DFT results

r2SCAN predicts that ScPdAuIn (F-43m) has a C11 of 142 GPa, a C12 of 116 GPa and a C44 of 58.3 GPa.
r2SCAN predicts that BeGeAsP (I2₁2₁2₁) has a shear modulus of elasticity of 64.2 GPa, an elastic modulus (E) of 153 GPa, a Poisson coefficient of 0.19, a volumetric mass density of 4.19 g/cm3, a modulus of hydrostatic compression of 83.7 GPa and a universal anisotropy of 0.28.
r2SCAN predicts that Mn2FeAl (Pmm2) has a total magnetic moment per atom of 0.00 μB/atom.
r2SCAN+rVV10 gives ZrAuTe₂ (Amm2) a mean atoms-in-molecules (AIM) charge on Au of -0.60 e, a mean atoms-in-molecules (AIM) charge on Zr of 1.71 e and a mean atoms-in-molecules (AIM) charge on Te of -0.56 e.